When RaNbO3F [Cmc2_1] is calculated with r2SCAN, the calculated band gap is 4.29 eV.

We ran derived from HSE06 and from r2SCAN's bands with HSE06's correction to the gap (with spin-orbit coupling) on AgTmTe2 [P-3m1] (remark: 4f levels left out) and found that its calculated band gap with spin-orbit coupling is 0.91 eV.